Computed values

the aqueous cleavage of the Si-Si bond of SiH(SiH3)2-SiH3 (a cluster model of silicon) by water (2 further explicit waters, in pure water, direct path with no adduct) was studied in r²SCAN-D4/SMD//B3LYP-D4 (remark: this method missed its lab check), where its free energy of the pre-reaction complex with respect to the isolated reactants at 25 °C equals 23.2 kJ/mol, its Gibbs free energy of the TS relative to separated reactants, Si-O formation with Si-Si cleavage and H transfer, at 25 °C equals 146.0 kJ/mol and its free energy of the product complex with respect to the isolated reactants at 25 °C equals -24.2 kJ/mol.

Within r²SCAN-D4/SMD//B3LYP-D4, the reaction of aqueous HF2⁻ with Si(SiH3)3-Br (a cluster model of Si after halogen etching) that breaks the Si-Br bond (with 2 extra explicit water molecules and 1 M etchant, via an associative route) (remark: this method missed its lab check) is found to have a free energy of the pre-reaction complex with respect to the isolated reactants at 25 °C of 18.8 kJ/mol, a ΔG of the adduct intermediate with respect to the separate reactants at 25 °C of -11.9 kJ/mol and a free energy of the product complex with respect to the isolated reactants at 25 °C of -25.1 kJ/mol.

the attack of H3PO4(aq) that breaks the Si–N bond of Si(OH)3-NHSiH3 (a cluster representing silicon nitride) (cluster-continuum, 1 added explicit waters, etchant at 1 M, addition–elimination via an adduct) was studied in r²SCAN-D4/SMD//B3LYP-D4 (remark: this method missed its lab check), where its free energy of the pre-reaction complex with respect to the isolated reactants at 25 °C equals 7.7 kJ/mol, its ΔG_TS1 relative to the sum of the isolated reactants (Si–O bond making, T = 25 °C) equals 28.8 kJ/mol, its ΔG of the adduct intermediate with respect to the separate reactants at 25 °C equals -9.2 kJ/mol, its relative free energy of TS2 at 25 °C (Si-N cleavage, separated reactants taken as zero) equals 9.8 kJ/mol and its free energy of the product complex with respect to the isolated reactants at 25 °C equals -45.8 kJ/mol.

the aqueous cleavage of the Si-Si bond of Si(SiH3)F2-SiH3 (a cluster model of silicon) by OH⁻ (2 further explicit waters, etchant at 1 mol/L, associative path) was studied in r²SCAN-D4/SMD//B3LYP-D4 (remark: this method missed its lab check), where its free energy of the pre-reaction complex with respect to the isolated reactants at 25 °C equals 33.4 kJ/mol, its ΔG of the first intermediate (adduct) vs. separated reactants at 25 °C equals -63.6 kJ/mol, its ΔG(separated reactants → TS2) for Si–Si bond cleavage at 25 °C equals -23.1 kJ/mol, its relative Gibbs energy ΔG of INT2 (bond cleaved, incoming group bound to the central atom, 25 °C, separated reactants as zero) equals -38.6 kJ/mol, its Gibbs free energy change at 25 °C from the isolated reactants to the third transition state (transfer of hydrogen) equals -39.3 kJ/mol and its free energy of the product complex with respect to the isolated reactants at 25 °C equals -169.7 kJ/mol.